Calculated properties

- monoclinic intermetallic Ni2Co2PtAl5 (C2/m): r2SCAN (remark: doubtful: a missing or small moment may come from starting with too little spin, or none) DOS near E_F (about ±0.2 eV) 0.558 states/eV per atom